Calculated properties

According to HSE06+SOC, electrons in Ca<sub>3</sub>MgO<sub>4</sub> in Pmmm, No. 47 has a Seebeck coefficient α for a doping density of 1e+18/cm³ at 600 K of -582 μV/K, a Seebeck coefficient α for a doping density of 1e+19/cm³ at 600 K of -387 μV/K, a Seebeck coefficient α for a doping density of 1e+20/cm³ at 600 K of -210 μV/K and a Seebeck coefficient α for a doping density of 1e+21/cm³ at 600 K of -85 μV/K.